DFT results

[DFT (PBEsol)] orthorhombic AsNb3P2 (Imm2, #44): density of electronic states g(E) within roughly 0.4 eV on either side of the Fermi level = 0.285 states/eV per atom
[MACE-MPA-0 (machine-learned potential)] SrSO3 (P21/m): E_f = -2.33 eV per atom [observed: SrSO3 (phase not stated): formation enthalpy -1177 kJ/mol (298 K)]
[DFT (LDA)] SeSnTe, two-dimensional (2D) nanosheet, bilayer, parallel stacking, Te over Sn (remark: doubtful): work function φ = 5.43 eV
[DFT (PBEsol)] orthorhombic C2N4Nb3Ta3 (Pmm2, #25), SL with (m, n) = (2, 2): mass per unit volume = 11.51 g cm⁻³, mean nearest-neighbor separation = 2.209 angstrom, lattice constant a = 2.964 angstrom, b-axis lattice constant = 8.564 angstrom, unit-cell edge length c = 10.25 angstrom, average distance d_avg from Nb to the 6 nearest atoms = 2.231 angstrom